Formula & Symmetry & Case & Functional & Remark & Surface energy [J m-2] \\
\hline
Co$_4$NiPt$_4$ & I4/mmm & (100) facet, 7.9 Å thick film & PET-OMat-S (machine-learned potential) & - & 2.22 \\
La6RhSn2 & P-62m & (10-10) surface, 7.3 Å film & DFT-r2SCAN & - & 0.88 \\
NiPdSnZr & F-43m & (110) facet, 9.1 Å thick film & DFT-PBEsol & - & 1.51 \\
CrRh$_3$ & P6$_3$/mmc & (0001) facet, 6.3 Å thick film & PET-OMat-S (machine-learned potential) & - & 2.19 \\
La2Ni2Ga & C2/c & (010) surface, 11.0 Å film & DFT-r2SCAN & - & 1.12 \\
CrMoN$_4$W$_2$ & P-6m2 & (11-20) facet, 4.2 Å thick film & WC & doubtful: it includes the strain energy of another functional's geometry & 2.73 \\
CoHfSi$_3$ & Cmmm & (010) facet, 10.2 Å thick film & DFT-HSE06 & doubtful: it includes the strain energy of another functional's geometry & 2.49 \\
GeLaTa & P4/nmm & (100) facet, 6.1 Å thick film & BEEF-vdW & doubtful: it includes the strain energy of another functional's geometry & 1.57 \\
AlMg$_3$Pt$_2$Y$_3$ & P-62m & (10-10) facet, 19.3 Å thick film & PET-OMAD-S (machine-learned potential) & - & 1.13 \\
Ba$_2$Pb & Pnma & (001) facet, 10.6 Å thick film & rev-vdW-DF2 & doubtful: it includes the strain energy of another functional's geometry & 0.63 \\
CoMoNbTi & Imm2 & (100) facet, 11.1 Å thick film & DFT-PBEsol & - & 2.74 \\
BaPRu & P4/nmm & (101) facet, 3.7 Å thick film & DFT-r2SCAN & - & 0.98 \\